## MoZr2HfN4 [Cm]
optB88-vdW results
density of states N(E) averaged over approximately E_F ± 0.4 eV: 0.481 states/eV per atom